{"formula": "WF3", "sg": "C2/m", "xc": "rVV10", "formation energy per atom [eV atom⁻¹]": -2.21}
{"formula": "NaScBi₂O₆ (sodium scandium bismuth oxide)", "sg": "R3, No. 146", "xc": "MACE-MPA-0 (machine-learned potential)", "formation energy per atom [eV atom⁻¹]": -1.92}
{"formula": "MgCu2In2S5", "sg": "Cm", "xc": "hybrid DFT (HSE06)", "formation energy per atom [eV atom⁻¹]": -0.81}
{"formula": "In-Au-Ni-Sn compound InAuNiSn", "sg": "P3m1, No. 156", "xc": "OFR2", "formation energy per atom [eV atom⁻¹]": -0.24}
{"formula": "Ag3ZrF7", "sg": "Cm", "xc": "DFT (PBEsol)", "formation energy per atom [eV atom⁻¹]": -2.18}
{"formula": "BaAuSn3", "sg": "I4mm", "xc": "hybrid DFT (HSE06)", "formation energy per atom [eV atom⁻¹]": -0.54}
{"formula": "Y-Ag-Cu compound Y₂AgCu₃", "sg": "P4mm, No. 99", "xc": "DFT (PBEsol)", "formation energy per atom [eV atom⁻¹]": -0.18}
{"formula": "Y-Ta-Ni compound YTa₂Ni₂", "sg": "I4/mmm, No. 139", "xc": "hybrid DFT (HSE06)", "formation energy per atom [eV atom⁻¹]": 0.01}
{"formula": "BiCsSSe", "sg": "Cm, No. 8", "xc": "PET-OMAD-S (machine-learned potential)", "formation energy per atom [eV atom⁻¹]": -0.79}
{"formula": "Sn2SSe", "sg": "I41/amd", "xc": "hybrid DFT (HSE06)", "formation energy per atom [eV atom⁻¹]": -0.36}
{"formula": "Ti₃CuN (titanium copper nitride)", "sg": "P6₃/mmc, No. 194", "xc": "DFT (PBEsol)", "formation energy per atom [eV atom⁻¹]": -0.79}
{"formula": "CdMgPbTe₄Zn", "sg": "P2/m, No. 10", "xc": "LAK", "remark": "doubtful: it includes the strain energy of another functional's geometry", "formation energy per atom [eV atom⁻¹]": -0.39}
{"formula": "In6GaAs7", "sg": "R3m", "xc": "DFT (r2SCAN)", "formation energy per atom [eV atom⁻¹]": -0.39}
{"formula": "BiF₄Fr₂H₂Na", "sg": "I4/mmm, No. 139", "xc": "r2SCAN+D3(BJ)", "formation energy per atom [eV atom⁻¹]": -1.89}
{"formula": "Ta3Ru", "sg": "Fm-3m", "xc": "rev-vdW-DF2", "formation energy per atom [eV atom⁻¹]": -0.22}
{"formula": "D019 Ti3In", "sg": "P63/mmc", "xc": "vdW-DF", "remark": "doubtful: it includes the strain energy of another functional's geometry", "formation energy per atom [eV atom⁻¹]": -0.06}
{"formula": "Zr₄Al₅B₃ (zirconium aluminum boride)", "sg": "P6̄m2, No. 187", "xc": "DFT (r2SCAN)", "formation energy per atom [eV atom⁻¹]": -0.44}
{"formula": "As₆In₇P", "sg": "R3m, No. 160", "xc": "DFT (PBEsol)", "formation energy per atom [eV atom⁻¹]": -0.19}
{"formula": "AuBiO₂ (gold bismuth oxide)", "sg": "P2₁/m, No. 11", "xc": "MACE-MPA-0 (machine-learned potential)", "formation energy per atom [eV atom⁻¹]": -0.87}
{"formula": "Sc2O", "sg": "P63mc", "xc": "DFT (PBEsol)", "formation energy per atom [eV atom⁻¹]": -2.03}
{"formula": "ordered K₂Te₀.₅Se₀.₅", "sg": "P4/mmm, No. 123", "xc": "DFT (r2SCAN)", "formation energy per atom [eV atom⁻¹]": -1.25}
{"formula": "V-Rh compound VRh₇", "sg": "Fm3̄m, No. 225", "xc": "SCAN", "formation energy per atom [eV atom⁻¹]": -0.21}
{"formula": "Sr2LaYAg2Se6", "sg": "Cm", "xc": "DFT (PBEsol)", "formation energy per atom [eV atom⁻¹]": -1.52}
{"formula": "La-Li-In compound LaLi₄In", "sg": "Cmmm, No. 65", "xc": "SOGGA", "formation energy per atom [eV atom⁻¹]": -0.13}